{"formula": "PbZn4Te5", "sg": "R-3m", "xc": "vdW-DF3-opt1", "remark": "doubtful", "electronic DOS in a window of about ±0.2 eV centered on the Fermi energy [states/eV per atom]": 0.342}
{"formula": "MnNiSn4", "sg": "P4/mmm", "xc": "r2SCAN+SOC", "remark": "not the ground state", "net magnetization [μB/atom]": 0.62}
{"formula": "ScIn3C3", "sg": "P6_3/mmc", "case": "same cell size and shape as ScGa3C3", "xc": "r2SCAN", "directionally averaged hole effective mass (harmonic mean) [m_e]": 0.281}
{"formula": "Y3AlO6", "sg": "R3", "case": "P = 3 GPa", "xc": "AM05", "theoretical energy band gap [eV]": 4.70}
{"formula": "thortveitite-type Zn2V2O7", "case": "-1.5% isotropic strain within the (001) plane", "xc": "PBEsol", "remark": "doubtful: it relaxed to a cell whose proportions differ from the given one's by over 8%", "directionally averaged hole effective mass (harmonic mean) [m_e]": 2.807, "strain energy [meV atom⁻¹]": 2.574, "average in-plane stress (tensile positive) [GPa]": -2.102}
{"formula": "α-Ti3Au", "sg": "Pm-3m", "xc": "r2SCAN+rVV10", "electronic DOS in a window of about ±0.2 eV centered on the Fermi energy [states/eV per atom]": 1.461, "⟨vF⟩ [10⁵ m/s]": 1.953}
{"formula": "Mo4WAl", "sg": "C2/m", "case": "-1% isotropic strain within the (001) plane", "xc": "r2SCAN", "a [Å]": 9.794, "lattice parameter b [Å]": 3.114, "lattice constant c [Å]": 6.355, "ρ [g/cm^3]": 10.74, "average nearest-neighbor distance [Å]": 2.678, "minimum first-shell distance around Mo [Å]": 2.659}
{"formula": "Cr2HfTaC2N2", "sg": "C2/m", "xc": "PBEsol", "net magnetization [μB/atom]": 0.49}